Computed values

monoclinic Ir₂NiSe₄ (C2/m, monoclinic) (-2.4% uniaxial strain along [001], other dimensions held) was studied in HSE06 hybrid DFT, where its computed band gap equals 0.0 eV. Within r2SCAN+D3(BJ), monoclinic Zr₂V₂S₅Se₃ (Pm, monoclinic) is found to have a density of states within about 0.4 eV of the Fermi level of 0.410 states/eV per atom, a spin polarisation near the Fermi level of 77.89 % and a largest spin moment on one atom of 1.314 μB. orthorhombic PbRb₂S₂ (Ibam, orthorhombic) was studied in DFT (PBEsol), where its hole mass (harmonic mean over directions) equals 2.753 m_e. Within PBEsol+DMFT, ZrTiSe2H2Br2 (R3m) (-2.25% biaxial strain in the (0001) plane) is found to have a largest lasting moment of a d shell in the paramagnet of 0.028 μB and a largest instantaneous moment of a d shell of 1.515 μB. Within PET-OMat-S (machine-learned potential), monoclinic SnW₂Hf (P2₁/m, monoclinic) is found to have a lowest optical phonon at the zone centre (negative if imaginary) of 43.26 cm⁻¹. cubic ZrTlAg₃S₄ (P4̄3m, cubic) was studied in PET-OMAD-S (machine-learned potential), where its elastic constant C11 equals 62.60 GPa, its elastic constant C12 equals 28.91 GPa and its elastic constant C44 equals -0.41 GPa. An atomically thin sheet of Sn₃S₄Se₂ was studied in DFT (PBEsol), where its hole mass (harmonic mean over directions) equals 0.398 m_e. trigonal ordered Mg₀.₅Zn₀.₅Se (P3m1, trigonal) (+4.5% uniaxial strain along [0001]) was studied in r2SCAN meta-GGA, where its mean transverse strain equals -1.081 %. tetragonal NiVSrAs₂ (I4̄m2, tetragonal) was studied in DFT (PBEsol), where its formation energy equals -0.7 eV per atom. Within PET-OMat-S (machine-learned potential), orthorhombic Cu₄AuCo (Pmmm, orthorhombic) is found to have a shear modulus (Hill average) of 43.89 GPa, a Young's modulus (Hill average) of 119.7 GPa, a Poisson's ratio (Hill average) of 0.364, a longitudinal speed of sound in a polycrystal of 4.308 km/s, a transverse speed of sound in a polycrystal of 1.994 km/s and an elastic Debye temperature of 285.9 K. Within r2SCAN meta-GGA, monoclinic In₄SrAs₂ (C2/m, monoclinic) is found to have a density of 6.085 g/cm³, a mean distance to the nearest neighbour of 2.856 Å, a lattice constant a of 11.94 Å, a lattice constant b of 3.961 Å, a lattice constant c of 9.061 Å and a β of the conventional cell of 117.4 °. La2Ag3Sn6 (I4mm) was studied in PET-OMat-S (machine-learned potential), where its volume equals 26 Å³ per atom. tetragonal Na₅FCl₄ (I4/mmm, tetragonal) was studied in SevenNet-l3i5+D3(BJ) (machine-learned potential), where its formation energy equals -2.0 eV per atom. Within GLLB-SC, monoclinic Pb₄Cs₄I₃Cl₉ (Pm, monoclinic) (+2% biaxial strain in the (100) plane) is found to have a computed band gap of 4.6 eV. tetragonal AsH₄Br (P4/nmm, tetragonal) (on the lattice of PH4Br) was studied in HSE06+D3, where its mean distance to the nearest neighbour equals 1.662 Å and its mean distance from the As site to its 4 nearest neighbours equals 1.497 Å. rhombohedral AmRbO₂F₂ (R3̄m, rhombohedral) (+2.25% biaxial strain in the (11-20) plane, other dimensions held) was studied in DFT (PBEsol) (remark: doubtful), where its density of states within about 0.2 eV of the Fermi level equals 0.936 states/eV per atom and its spin polarisation near the Fermi level equals 100 %.